compound & symmetry & system & method & result \\
\hline
Pb₄SSeTe₂ & Fmmm & - & GGA-PBE & a 8.933 Å; lattice parameter b 12.74 Å; length of lattice vector c 17.97 Å \\
stannite Cu₂HgSiTe₄ & I4̄2m & Al incorporated on the Si sublattice, site fraction 1/4 & revPBE & calculated electronic gap between occupied and empty levels 0.000 eV \\